* HCN* on Al-terminated NiAl(100): rev-vdW-DF2 shortest C-Al distance (adsorbate C, surface Al) 2.03 Å, shortest N-Al distance (adsorbate N, surface Al) 1.86 Å, d_C–H of the adsorbed species 1.10 Å, d_C–N of the adsorbed species 1.48 Å
* CHCHCCHCCHCH adsorbate on Al/Cu-terminated η2-CuAl(001) slab (axes b < c < a): rev-vdW-DF2 shortest C-Al distance (adsorbate C, surface Al) 2.00 Å, shortest C-Cu distance (adsorbate C, surface Cu) 2.12 Å, maximum C–C bond distance in the adsorbate 1.47 Å